Simulation summary

PBEsol gives CuAu-type NaBi an average DOS within approximately ±0.2 eV of the Fermi level of 0.382 states/eV per atom and a Fermi-surface average of vF of 10.10 10⁵ m/s.
PBEsol predicts that ordered Hf0.5Ti0.5Si [Pmc21, no. 26] has an average DOS within approximately ±0.2 eV of the Fermi level of 0.286 states/eV per atom.